gaseous NbCl3, name: niobium trichloride by ωB97X-D3(BJ) => shortest Nb-Cl distance (center to ligand) 2.266 Å, longest Nb-Cl distance (center to ligand) 2.284 Å, smallest Cl-Nb-Cl angle 111 degrees, largest Cl-Nb-Cl angle 125 degrees
N segregated to the coincidence interface between Cu(111) and Ru(0001), one impurity atom per 0.72 nm², near-coincidence match of 13:12 surface cells, in-plane rotation 16.1°, misfit accommodated by straining the ruthenium -2.7% and -2.7% by r2SCAN (remark: this method missed its lab check; an idealized interface, with no sites tried inside the Ru; the conductor would break within itself first) => Rice-Wang change in the work of separation per solute atom (negative if embrittling) (solute on the Ru fracture surface) -1.23 eV, change in the work of separation per area (solute on the Ru fracture surface) -0.27 J/m²
amorphous HfO2 film surface with an areal OH density of 6.7/nm², 1,2-ethanedithiol adsorbed, surface cell area 1.19 nm², p = 10 Pa by transition-state theory on optB88-vdW//r²SCAN+rVV10 (remark: not checked against measurements; one patch of a glass that a learned potential made) => log10 of the equilibrium fractional coverage by the intact molecule, ignoring reactions (250 °C) -1.8
the gas-phase ligand exchange RhCl(PF3)2 + Al(CH3)3 → Rh(CH3)(PF3)2 + Al(CH3)2Cl by ωB97X-D3(BJ) => transition-state entropy at 298 K and 1 bar (relative to the separated reactants, singlet path, step 1 of 2) -210.2 J/(mol K), zero-point contribution to the transition-state enthalpy (relative to the separated reactants, singlet path, step 1 of 2) 8.3 kJ/mol
Y,Ta-codoped polar orthorhombic HfO2 (Pca2₁) with 6.25% Y and 6.25% Ta on the cation sites, (001)-oriented film at -2% biaxial strain, single Hf28Y2Ta2O64 special quasirandom structure by PBEsol (remark: not checked against measurements) => mean static permittivity (at fixed strain) 21.4, static permittivity normal to the film (at fixed strain) 22.0, mean optical permittivity 5.18, static permittivity along the long axis a (at fixed strain) 19.1, static permittivity along b (at fixed strain) 23.0, static permittivity along the polar axis c (at fixed strain) 22.0
Cu (space group Fm-3m), H-N pair (interstitial H and interstitial N), 108-site supercell, 2.70 Å apart, sharing 2 host neighbours, H beside 6 Cu, N beside 6 Cu by PBEsol on rescaled r²SCAN geometries (remark: not checked against measurements) => binding energy (positive if they attract) -0.036 eV
acid hydrolysis of the Si–C bond in Si(OH)F2-CH2SiH3 (a cluster model of SiC or SiCO) by H3O⁺ in aqueous solution, 3 added explicit waters, c(etchant) = 1 mol/L, along the associative path by LC-ωPBE-D3(BJ)/SMD//B3LYP-D4 (remark: this method missed its lab check; a structure keeps a stray imaginary mode; probably too high, as the hydronium must stay beside the bond) => Gibbs energy of the intermediate relative to the separated reactants (adduct, 25 °C) 59.1 kJ/mol
Al (space group Fm-3m), Ti–Ti solute pair (both atoms on Al lattice sites), 108-site supercell, pair separation 3.85 Å, lattice-site separation 3.99 Å, 4 common host neighbors by r2SCAN (remark: this method missed its lab check on indium's pairs in Cu and Ag) => binding energy (positive if they attract) 0.149 eV
dissociation of adsorbed CHNH2 into CHNH* and H* on Si-terminated Mo3Si(110) by RPBE//rev-vdW-DF2 => activation barrier from the adsorbed reactant 1.23 eV
clean (100) surface of TiN, reaction [C5H7O2]* + Mo(NtBu)2(NMe2)2 → NMe2* + [C5H7O2]Mo(NtBu)2(NMe2)* (Mo(NtBu)2(NMe2)2 = bis(tert-butylimido)bis(dimethylamido)molybdenum) at a full inhibitor layer of acetylacetone (enol) (bound by Hacac → C5H7O2* + ½ H2; 3.4 per nm²), lateral cell area: 1.78 nm² by optB88-vdW//r²SCAN+rVV10 (remark: not checked against measurements; from a constrained structure, not a true saddle) => transition-state energy (relative to the separated reactants) 4.27 eV
addition reaction RuO4 + NH3 → RuO2(NH2O)(OH) in the gas phase by transition-state theory with Eckart tunneling on ωB97M-V//ωB97X-D3(BJ) (remark: not checked against measurements; part of the path wasn't followed, so the barrier may be higher; may be far slower at low pressure) => log10 of the rate constant in cm³ molecule⁻¹ s⁻¹ (100 °C, high-pressure limit) -23.9, log10 of the rate constant in cm³ molecule⁻¹ s⁻¹ (200 °C, high-pressure limit) -21.5, log10 of the rate constant in cm³ molecule⁻¹ s⁻¹ (300 °C, high-pressure limit) -20.0, log10 of the rate constant in cm³ molecule⁻¹ s⁻¹ (400 °C, high-pressure limit) -18.8
SiCl2⁻ + SiH3 channel of dissociative attachment to Si(SiH3)Cl2 in the gas phase by PBE0-D3(BJ)//ωB97X-D3(BJ) (remark: not checked against measurements) => thermochemical threshold energy at 0 K 0.40 eV